Calculations on orthorhombic ZrHfCo₄Si₄ (No. 65) (under +3.6% shear between [010] and [100]) with PET-OMat-S (machine-learned potential) yield an energy difference ΔE with respect to the unstrained lattice of 5.704 meV per atom and a stress in shear of 3.747 GPa.
With Vashishta (force field), we obtain for orthorhombic tridymite (SiO₂) (No. 20) (under +3.38% shear between [001] and [010]) an energy difference ΔE with respect to the unstrained lattice of -1.705 meV per atom and a stress in shear of 1.322 GPa.
Calculations on orthorhombic MoW (No. 67) (-0.8% isotropic strain within the (001) plane) with LDA (remark: doubtful) yield an energy difference ΔE with respect to the unstrained lattice of 3.104 meV per atom.
Calculations on tetragonal ZrHfO₄ (No. 115) (+2.4% isotropic strain within the (001) plane) with MACE-MPA-0 (machine-learned potential) yield an energy difference ΔE with respect to the unstrained lattice of 21.60 meV per atom and an average in-plane normal stress (+ tensile, − compressive) of 12.11 GPa.